Computed values

Compound  Space group  Case  experiment  Theory  Remark  Result
SrPd3P  C2/m  Cd substituting for Pd (12-fold site), 1 in 18  -  DFT-LDA  -  density of states within about 0.4 eV of the Fermi level 0.402 states/eV per atom
MgZrSb  P4/nmm, No. 129  -  -  SOGGA  -  formation energy -0.58 eV per atom
Fe7InC2  Fm-3m, No. 225  -  -  DFT (PBEsol)  -  elastic Debye temperature 437.7 K
WAg  Cmme, No. 67  (110) face, 10.3 Å thick film  -  HSEsol  -  work function 4.42 eV
Ca2HgBr6  C2/m, No. 12  nanosheet, 1 layer thick  -  HSE06+D3(BJ)  -  calculated band gap 3.50 eV
InGaAs2  P-4m2  neutral In-on-Ga antisite, 32-atom cell  Ga0.5In0.5As (alloy, F-43m): band gap 0.72 eV (polycrystal, 300 K, direct, n = 5e16 to 2.5e18 cm-3, photoconductivity)  evGW@r2SCAN  -  calculated widest gap near the Fermi level 0.692 eV; calculated gap between filled and empty levels 0.692 eV
Ga4AlAsSb4  Cm, No. 8  (010) face, 8.5 Å thick film  -  TM  -  electron affinity 3.99 eV
La4Al2O  I4/mmm, No. 139  -  -  HSE06 hybrid DFT  -  formation energy -1.03 eV per atom
MoMn2Ga  Fm-3m, No. 225  (110) face, 8.2 Å thick film  -  r2SCAN meta-GGA  doubtful  calculated band gap 0.00 eV
TaW3Se7Te  P3m1, No. 156  -  -  r2SCAN+rVV10  -  lattice constant a 3.360 Å; lattice constant c 26.51 Å
InCuGa2O4  C2/m, No. 12  neutral Cu-site vacancy, supercell of 32 atoms  -  TM  -  density of states within about 0.4 eV of the Fermi level 0.127 states/eV per atom
Hf2TaFe  Fmmm  -  -  r2SCAN meta-GGA  -  density of states within about 0.4 eV of the Fermi level 0.922 states/eV per atom; spin polarisation near the Fermi level -3.72 %; largest spin moment on one atom 1.513 μB
Ca2Ta3NbRu6  I4mm  -  -  DFT (PBEsol)  -  density of states within about 0.4 eV of the Fermi level 0.568 states/eV per atom; shear modulus (Hill average) 80.55 GPa; Young's modulus (Hill average) 205.5 GPa; highest zone-centre vibration of the computed cell 263.9 cm⁻¹; energy of mixing from CaNb2Ru3 and CaTa2Ru3 in the P4/mmm structure 0.310 meV/atom; Poisson's ratio (Hill average) 0.275
Sr4MoAlO8  Cmmm  neutral O vacancy (next to 1 Mo), 28-atom cell, from the pure elements  -  HSE06 hybrid DFT  doubtful: it includes the strain energy of another functional's geometry  formation energy 5.33 eV
Mg4ScSe5  I4/mmm, No. 139  -  -  r2SCAN meta-GGA  -  formation energy -1.50 eV per atom
TiRhSi  Pnma, No. 62  -  -  PET-OMat-S (machine-learned potential)  -  formation energy -0.99 eV per atom
Ag3Cu7  P4mm, No. 99  (110) face, 7.7 Å thick film  -  MEAM (force field)  -  surface energy 1.10 J/m²
MgAl2O4 spinel  Fd-3m, No. 227  substitutional Se impurity at the O site, 12.5% Se doping  -  HSE06 hybrid DFT  -  calculated widest gap near the Fermi level 3.607 eV; calculated gap between filled and empty levels 3.607 eV
CdSnSeTe  R3m, No. 160  nanosheet, 4-layer slab  -  r2SCAN+rVV10  -  density of states within about 0.2 eV of the Fermi level 0.112 states/eV per atom
Nb4VSi3  C2/c, No. 15  neutral Si-site vacancy (next to 8 Nb and 2 V), 32-atom supercell, elemental reference states  -  PET-OMat-S (machine-learned potential)  -  formation energy 3.98 eV
La4Ag2O  I4/mmm, No. 139  (100) face, 12.4 Å thick film  -  HSEsol  -  calculated band gap 0.00 eV
TiRh6Al5  Cmmm, No. 65  neutral Al-site vacancy (site 3 of 3), supercell of 36 atoms  -  rev-vdW-DF2  -  density of states within about 0.4 eV of the Fermi level 0.331 states/eV per atom
NaC  Immm, No. 71  (010) face, 8.1 Å thick film  -  HSE06 hybrid DFT  -  surface energy 0.54 J/m²
Ga2B4As3Sb3  P3m1, No. 156  neutral As-on-B antisite defect (site 2 of 4), 36-atom supercell, elemental reference states  -  SevenNet-l3i5 (machine-learned potential)  -  formation energy 0.59 eV
orthorhombic Pt3Si  -  substitutional Au impurity at the Pt site (10-fold site), 8.33% Au doping  -  HSE12  -  density of states within about 0.4 eV of the Fermi level 0.217 states/eV per atom
YRhAu2  P4/mmm, No. 123  substitutional Hf impurity at the Y site, 1 out of 8  -  HISS  -  density of states within about 0.4 eV of the Fermi level 0.186 states/eV per atom
CsTl2NbTe4  I-42m, No. 121  (100) face, 12.3 Å thick film  -  HSE06 hybrid DFT  -  calculated band gap 1.77 eV
Pb2Sn2HgS5  Cm, No. 8  -  -  HSE06 hybrid DFT  -  formation energy -0.41 eV per atom
YZnAsO  R-3m, No. 166  (11-20) face, 3.9 Å thick film  -  SOGGA  doubtful: it includes the strain energy of another functional's geometry  surface energy 0.85 J/m²
IrNiCu4  P4/mmm, No. 123  (101) face, 10.1 Å thick film  -  DFT (PBEsol)  -  work function 4.85 eV
Ra2ScCuO4  P4/mmm, No. 123  substitutional Sn impurity at the Sc site, 1 out of 4  -  r2SCAN meta-GGA  doubtful  net spin moment of the cell 0.926 μB
Sc2Cr2CSi2  C2/m, No. 12  (010) face, 8.6 Å thick film  -  HISS  doubtful: it includes the strain energy of another functional's geometry  surface energy 2.38 J/m²